Task: estimate the HSE06 result for LiBH4 [P213, No. 198].
Answer: calculated band gap 7.42 eV